Computed values

[harmonic transition-state theory on RPBE//rev-vdW-DF2] the reaction CC(C)O* → CCO* + C* on Ru(10-15): log10 of the forward rate constant in s⁻¹ (200 °C) = 5.3, log10 of the forward rate constant in s⁻¹ (300 °C) = 6.7, log10 of the forward rate constant in s⁻¹ (400 °C) = 7.8, log10 of the backward rate constant in s⁻¹ (300 °C, per site at unit coverages) = -0.6
[harmonic transition-state theory on RPBE//rev-vdW-DF2] CH3C(O)CHCCH* → CH3CCHCCH* + O* on Mo(321): log10 of the forward rate constant in s⁻¹ (200 °C) = 2.6, log10 of the forward rate constant in s⁻¹ (300 °C) = 4.3, log10 of the forward rate constant in s⁻¹ (400 °C) = 5.6, log10 of the backward rate constant in s⁻¹ (300 °C, per site at unit coverages) = -6.1
[harmonic transition-state theory on rev-vdW-DF2] splitting of surface-bound NO into adsorbed nitrogen and oxygen atoms on Ir(111) (remark: this method missed its lab check on barriers): log10 of the forward rate constant in s⁻¹ (200 °C) = 0.1, log10 of the forward rate constant in s⁻¹ (300 °C) = 2.4, log10 of the forward rate constant in s⁻¹ (400 °C) = 4.0, log10 of the backward rate constant in s⁻¹ (300 °C, per site at unit coverages) = -6.4
[harmonic transition-state theory on r²SCAN+rVV10//rev-vdW-DF2] surface reaction RhCl(CO)2* + B* ⟶ Rh(CO)2* + BCl* on the Rh(111) slab (remark: the same calculation in rev-vdW-DF2 missed its lab check on barriers; the slab's lower magnetic state isn't used): log10 of the forward rate constant in s⁻¹ (200 °C, per site at unit coverages) = 6.8, log10 of the forward rate constant in s⁻¹ (300 °C, per site at unit coverages) = 7.8, log10 of the forward rate constant in s⁻¹ (400 °C, per site at unit coverages) = 8.6, log10 of the backward rate constant in s⁻¹ (300 °C, per site at unit coverages) = 4.8
[harmonic transition-state theory on r²SCAN+rVV10//rev-vdW-DF2] the reaction TiCl2* → TiCl* + Cl* on Si/Ti-terminated C54-TiSi2(131) (axes a < b < c) (remark: the same calculation in rev-vdW-DF2 missed its lab check on barriers; the saddle has no imaginary mode on a rigid slab): log10 of the forward rate constant in s⁻¹ (200 °C) = -0.7, log10 of the forward rate constant in s⁻¹ (300 °C) = 1.6, log10 of the forward rate constant in s⁻¹ (400 °C) = 3.3, log10 of the backward rate constant in s⁻¹ (300 °C, per site at unit coverages) = 9.2